First-principles data

| compound | space group | method | enthalpy of formation [eV atom⁻¹] |
|---|---|---|---|
| Ca2Ag15In2 | R-3m | DFT (r2SCAN) | -0.11 |
| CoTcO4Cl | P-1 | r2SCAN+U+rVV10 | -1.39 |